DFT results

1. monoclinic V₂O₅ (vanadium pentoxide) in P2₁/c, mobile holes (h⁺): r2SCAN + spin-orbit coupling (remark: The holes are so heavy that they may hop rather than move in bands, which the calculation assumes) Seebeck coefficient at 600 K and a carrier concentration of 1e+18 cm⁻³ 845 uV/K, Seebeck coefficient at 600 K and a carrier concentration of 1e+19 cm⁻³ 647 uV/K, Seebeck coefficient at 600 K and a carrier concentration of 1e+20 cm⁻³ 448 uV/K, Seebeck coefficient at 600 K and a carrier concentration of 1e+21 cm⁻³ 250 uV/K
2. monoclinic CuGeSiP₃ in Cm, mobile holes (h⁺): HSE06 + spin-orbit coupling maximum S²σ/τ at room temperature 11 ×10¹⁰ W/(m K² s), maximum S²σ/τ at 600 K 23 ×10¹⁰ W/(m K² s), maximum S²σ/τ at 900 K 34 ×10¹⁰ W/(m K² s)
3. reedmergnerite (NaSi₃BO₈), electron transport: HSE06 + spin-orbit coupling Seebeck coefficient at 600 K and a carrier concentration of 1e+18 cm⁻³ -496 uV/K, Seebeck coefficient at 600 K and a carrier concentration of 1e+19 cm⁻³ -300 uV/K, Seebeck coefficient at 600 K and a carrier concentration of 1e+20 cm⁻³ -126 uV/K
4. Ba2CaBi2 in Cmc21: r2SCAN+rVV10 specific heat cv at 298 K 0.167 kJ/(kg K)
5. BaRhTeO6 in P312: r2SCAN and HSE06 square of the largest thickness-shear coupling factor k 1.0 %, maximum e31,f 0.33 C/m², maximum thin-film energy harvesting figure of merit 1.0 GPa
6. orthorhombic LaO(O₂) in Cmcm: DFT (r2SCAN) closest O–O contact distance 1.32 Å, NN La–O separation 2.33 Å
7. cubic NaTl₂CrF₆ in Fm3̄m, for T = 300 K: r2SCAN+U upper cut-off frequency enclosing 50% of the integrated spectral thermal conductivity κ(ω) 30 cm⁻¹, upper cut-off frequency enclosing 90% of the integrated spectral thermal conductivity κ(ω) 250 cm⁻¹
8. monoclinic FeH₂P₂O₇ (iron(II) dihydrogen diphosphate) in C2/c: r2SCAN+U RMS atomic displacement (P, a axis, 298 K) 0.077 Å, root mean square displacement (RMSD) of P along the crystallographic b axis at 298 K 0.073 Å, rms vibrational amplitude of phosphorus in the c direction at 298 K 0.083 Å, RMS atomic displacement (O, a axis, 298 K) 0.108 Å, root mean square displacement (RMSD) of O along the crystallographic b axis at 298 K 0.092 Å, rms vibrational amplitude of oxygen in the c direction at 298 K 0.111 Å